Simulation summary

HSE06 run on cassiterite (SnO2), substitutional Al on the Sn site paired with substitutional Al on the Sn site (Al_Sn–Al_Sn), charge -1, spin 1/2, about Cs symmetry, nucleus: O with 1 Al at 1.97 Å and 2 Sn at 2.07 to 2.08 Å, 2.79 Å from the atom with the most spin, mean of 2 alike finished: isotropic ¹⁷O HFCC = -4.20 MHz, ¹⁷O dipolar hyperfine coupling T (A∥ = a_iso + 2T) = -4.13 MHz, ¹⁷O quadrupole coupling constant = 6.25 MHz, η = 0.17, integrated spin magnetization in the atom's Voronoi volume = 0.021 electrons, s-projected spin magnetization within the atom's PAW sphere = 0.001 electrons
PBEsol run on zinc-blende InP (F-43m), interstitial Pt, neutral (remark: from a small supercell, whose images affect the defect strongly) finished: Pt-P bond length (2 nearest P atoms) = 2.41 Å, interatomic distance r(Pt–P) to the 3rd closest P atom = 2.51 Å, d(Pt–In) to the closest In atom = 2.65 Å, distance from Pt to each of its 2nd to 3rd closest In neighbors = 2.72 Å
HSE06 run on bixbyite Y2O3, substitutional Al on the Y site (Al_Y), yttrium site having 6 oxygen neighbours, mean distance 2.28 Å, excess of spin-up over spin-down worth 1 μB at charge +1 and 0 μB at charge 0 (remark: such values missed their lab check) finished: lattice relaxation energy in charge state +1, starting from the relaxed structure of charge state 0 = 1.00 eV, Huang–Rhys factor in charge state +1, starting from the geometry of charge state 0 = 25, effective phonon energy ħΩ in charge state +1, along the +1/0 configuration coordinate = 33 meV, lattice relaxation energy in charge state 0, starting from the relaxed structure of charge state +1 = 1.27 eV, Huang–Rhys factor in charge state 0, starting from the geometry of charge state +1 = 30, effective phonon energy ħΩ in charge state 0, along the +1/0 configuration coordinate = 37 meV
r²SCAN+rVV10 run on amorphous InGaZnO4 with 6.9 OH per nm², band of the In-O stretch of OH bonded to Ga and In (mixed with the bend of OH bonded to Ga and In; one mode per cell) at the reacting site before the step O-H* + O-AlCl2* → (O)2AlCl* + HCl (earlier: AlCl3 monomer binds at O-H and loses Cl as HCl), 1.2 nm² cell (remark: not checked against measurements; one small patch, and a learned potential made the glass; other bonds also changed, which the equation doesn't show; less sure, as it couples to atoms that were held) finished: per-cell infrared absorption intensity for light polarized normal to the surface = 3.7 km/mol